r2SCAN+rVV10 predicts that the reaction W-O + H2O → W-OH + H-O of one molecule with one W-O bond in amorphous WO3 (at one 1.94 Å bond picked as typical, with the attacked W bonded to 6 O, and the leaving O to 2 W at an angle of 121° to the bond, at the transition state) (remark: a learned potential made the glass; its cells are open ones, with large voids; the highest of 2 saddles; a higher saddle may lie on the way) has a Bader charge on the attacked W atom of 3.00 e, an AIM charge on the departing oxygen atom of -0.96 e, a net Bader charge on the reacting molecule's O of -1.27 e and a QTAIM charge of the transferred H atom of 0.69 e.